Formula, Functional, Length of lattice vector a [Å], experimental value
zinc-blende manganese monosulfide, BLYP, 5.582, "a = 5.61 Å (zincblende, red form)"